DFT results

O interstitial near the SiO$_{2}$/4H-SiC(11$\bar{2}$0) interface, 3.5 Å into the amorphous SiO2 from interface 1, bonded to 1 O + 1 Si at charge +1, bonded to 2 Si at charge -2 | TASK (remark: one site in one model; not converged with the cell's size; its depth differs with its charge; the same calculation in HSE06 missed its lab check) | ε(0/-2) − E$_{VBM}$, 4H-SiC: 0.69 eV